Simulation summary

formula, space group, case, functional, remark, result, experiment
TlCl, Cmcm, -, AFQMC, -, cohesive energy of the solid 3.025 eV/atom, TlCl (Pm-3m): cohesive energy = 508 kJ/mol (heats of formation)
WAlSe3S, "Amm2, No. 38", -, SevenNet-l3i5 (machine-learned potential), -, max. Γ phonon freq. (computed cell) 377.1 cm⁻¹, -
Ga7P3As2Sb2, "R3m, No. 160", applied [11-20]–[0001] shear of +3.6%, HSE, -, computed band-gap energy 0.31 eV, -
Pb2TiNbO6, "P4/mmm, No. 123", -, WC, -, N(E) within ~0.2 eV of EF 0.247 states/eV per atom, -
V4Rh4Ga2BiSb, "I-4, No. 82", -, r2SCAN+rVV10, -, enthalpy of formation -0.31 eV/atom, -
ordered Hg0.5Cd0.5S0.5Se0.5, "R3m, No. 160", -, GGA-PBEsol, -, atomic volume 26.7 A^3/atom, -
ordered In0.4Ga0.4Al0.2As, "Imm2, No. 44", -, GFN1-xTB (tight binding), -, atomic volume 24.0 A^3/atom, -
CaCdSi2N4, "I-4, No. 82", same cell size and shape as CaZnSi2N4, r²SCAN, -, mean nearest-neighbor separation 1.855 Å; average nearest-neighbor distance at the 4-coordinate Cd site 2.252 Å, -
Ca3AlO4F, "I4/mcm, No. 140", same cell size and shape as Sr3AlO4F, GGA-PBEsol, -, "lowest optical phonon frequency at Γ (imaginary shown as negative) -133.3 cm⁻¹; orientationally averaged electronic relative permittivity εr,∞ 3.487; isotropically averaged refractive index n(λ → ∞) 1.867; extraordinary minus ordinary refractive index -0.016", -
ScAu4Sn, "F-43m, No. 216", -, r2SCAN+SOC, -, atomic volume 19.7 A^3/atom, -
Ba2CuAuO4, "P4/mmm, No. 123", -2% equibiaxial strain in (100), SevenNet-0 (machine-learned potential), -, atomic volume 17.5 A^3/atom, -
MgHgZn3S5, R3m, -, HSE, -, computed lowest direct bandgap 1.998 eV; hole eff. mass (directional harmonic avg.) 0.545 mₑ, -
PdB, "P-3m1, No. 164", -, GGA-PBEsol, without LO-TO splitting, ω_max(Γ) 631 cm⁻¹, -
Cs3RbLi2P2, Pm, +1.5% uniaxial strain along [100], rev-vdW-DF2, -, atomic volume 34.9 A^3/atom, -
AuPd2In, P4/mmm, -, r²SCAN, -, N(E) within ~0.2 eV of EF 0.178 states/eV per atom; Fermi-surface average of vF 6.342 10⁵ m/s; G_Hill 57.89 GPa; VRH-averaged elastic modulus E 154.5 GPa; elastic stiffness c11 215.9 GPa; elastic stiffness c12 116.7 GPa, -
high-temperature tetragonal niobium oxide phosphate, -, -, SevenNet-0 (machine-learned potential), -, enthalpy of formation -2.46 eV/atom, -